Calculated properties

GGA-PBE run on Mg3In3SiGe [Pm], 1/1 superlattice finished: volume = 23.3 Å³ per atom
PET-MAD-S 1.6+D3(BJ) (machine-learned potential) run on cubic perovskite MgRbF3 [Pm-3m] finished: volume = 13.2 Å³ per atom
MACE-MPA-0 (machine-learned potential) run on Ga2Al2SiCO2 [P3m1], 2/2 superlattice (remark: doubtful: it relaxed to a cell whose proportions differ from the given one's by over 8%) finished: volume = 14.5 Å³ per atom
GGA-PBEsol run on SnGe3Se4 [Pm] finished: volume = 23.2 Å³ per atom